DFT results

* triclinic HfZrO$_{4}$(110) [baddeleyite (110)] with a tetragonal Sn(101) overlayer: r2SCAN+rVV10 (remark: this method failed a lab check: work of separation) interfacial work of separation 0.786 J/m²
* Cmc21 WP2(010) on P63/mmc Ru(10-11), fit 3: r2SCAN+rVV10 interfacial work of separation 3.78 J/m², smallest cross-interface atomic separation 2.19 Å, contact potential V$_{c}$ 0.0562 eV
* monoclinic ZrO$_{2}$(110) with a hexagonal Ti$_{3}$Al(10-10) overlayer: r2SCAN+rVV10 (remark: this method failed a lab check: work of separation) interfacial work of separation 2.44 J/m²
* tetragonal PdSe(001) with a cubic Al(100) overlayer: r2SCAN+rVV10 (remark: this method failed a lab check: work of separation) interfacial work of separation 2.12 J/m²
* tetragonal CuAlSe$_{2}$(103) with a cubic Au(111) overlayer: r2SCAN+rVV10 (remark: this method failed a lab check: work of separation) interfacial work of separation 1.03 J/m²
* hexagonal ZrB$_{2}$(11-20) with a tetragonal In(101) overlayer, lattice match 3: r2SCAN+rVV10 interfacial work of separation 2.34 J/m², smallest cross-interface atomic separation 2.40 Å, contact potential V$_{c}$ -0.185 eV
* orthorhombic Y$_{3}$TaO$_{7}$(110) with a tetragonal ZrO$_{2}$(101) overlayer: r2SCAN+rVV10 interfacial work of separation 3.14 J/m², smallest cross-interface atomic separation 2.01 Å, interfacial dipole shift 0.411 eV
* Pd(001) on Sc2O3(110) (bixbyite structure): r2SCAN+rVV10 (remark: this method failed a lab check: a work of adhesion's change between two substrates) interfacial work of separation 1.36 J/m², work of adhesion W$_{ad}$ (at most 2γ_metal) 1.36 J/m², Young–Dupré contact angle 111 °
* cubic InP(111)A with a rhombohedral Bi$_{2}$GeTe$_{4}$(0001) overlayer, lattice match 2: r2SCAN+rVV10 interfacial work of separation 0.390 J/m², smallest cross-interface atomic separation 3.19 Å, interfacial dipole shift -0.382 eV
* SnSe(010) [Cmcm] with a cubic CdTe(100) overlayer: r2SCAN+rVV10 interfacial work of separation 0.381 J/m², smallest cross-interface atomic separation 3.00 Å, interfacial dipole shift 0.556 eV
* cubic HoMg(111) with a tetragonal Pt$_{3}$Ge(101) overlayer: r2SCAN+rVV10 interfacial work of separation 4.75 J/m², smallest cross-interface atomic separation 2.58 Å, contact potential V$_{c}$ 2.55 eV
* rhombohedral Bi(0001) with a tetragonal Hf$_{5}$Te$_{4}$(110) overlayer: r2SCAN+rVV10 interfacial work of separation 0.501 J/m², smallest cross-interface atomic separation 3.18 Å, contact potential V$_{c}$ -0.401 eV
* SiC(110) [F-43m] with a trigonal Ge$_{2}$Sb$_{2}$Te$_{5}$(0001) overlayer: r2SCAN+rVV10 interfacial work of separation 0.913 J/m², smallest cross-interface atomic separation 2.19 Å, interfacial dipole shift -0.557 eV
* hexagonal WS$_{2}$(0001) with a hexagonal MoS$_{2}$(0001) overlayer: r2SCAN+rVV10 interfacial work of separation 0.352 J/m², smallest cross-interface atomic separation 3.54 Å, interfacial dipole shift 0.0375 eV
* P-3m1 CaO2H2(0001) on P42/mnm TiO2(100): r2SCAN+rVV10 interfacial work of separation 0.228 J/m², smallest cross-interface atomic separation 1.93 Å, interfacial dipole shift -0.511 eV
* cubic Pd(111) with a trigonal Ni$_{2}$In$_{3}$(0001) overlayer: r2SCAN+rVV10 interfacial work of separation 3.03 J/m², smallest cross-interface atomic separation 2.51 Å, contact potential V$_{c}$ -1.15 eV
* hexagonal WSe$_{2}$(0001) with a tetragonal AlInP$_{2}$(100) [zincblende (110)] overlayer, lattice match 2: r2SCAN+rVV10 interfacial work of separation 0.278 J/m², smallest cross-interface atomic separation 3.39 Å, interfacial dipole shift 0.143 eV
* orthorhombic TiSi(110) with a cubic K(100) overlayer: r2SCAN+rVV10 interfacial work of separation 0.874 J/m², smallest cross-interface atomic separation 3.19 Å, contact potential V$_{c}$ -1.88 eV
* tetragonal MgF$_{2}$(110) with a monoclinic HfS$_{3}$(001) overlayer: r2SCAN+rVV10 interfacial work of separation 0.213 J/m², smallest cross-interface atomic separation 2.91 Å, interfacial dipole shift -0.0110 eV
* hexagonal YbSi$_{2}$(10-11) with a cubic Al(110) overlayer: r2SCAN+rVV10 interfacial work of separation 1.49 J/m², smallest cross-interface atomic separation 2.47 Å
* P4/nmm SnO(001) on Imma Zn2SnO4(001) [spinel (100)]: r2SCAN+rVV10 interfacial work of separation 0.559 J/m², smallest cross-interface atomic separation 2.63 Å, interfacial dipole shift -0.570 eV
* orthorhombic BaSi$_{2}$O$_{5}$(100) with a cubic Ar(100) overlayer: r2SCAN+rVV10 interfacial work of separation 0.107 J/m², smallest cross-interface atomic separation 3.53 Å, interfacial dipole shift 0.0305 eV
* HfO$_{2}$(010) [Pbca] with an orthorhombic CaMnO$_{3}$(010) overlayer: r2SCAN+rVV10 interfacial work of separation 3.20 J/m², smallest cross-interface atomic separation 1.81 Å, interfacial dipole shift 0.331 eV
* monoclinic TaON(111) with an orthorhombic Cs$_{2}$P$_{3}$(001) overlayer: r2SCAN+rVV10 interfacial work of separation 0.355 J/m², smallest cross-interface atomic separation 3.01 Å, interfacial dipole shift -3.04 eV